| compound | space group | case | functional | density of electronic states g(E) within roughly 0.4 eV on either side of the Fermi level [states/eV per atom] |
|---|---|---|---|---|
| AuAlZn | P4/mmm, tetragonal | 2/2 superlattice | DFT (LDA) | 0.332 |
| VMo2Si3C6 | P3m1 | - | OFR2 | 0.447 |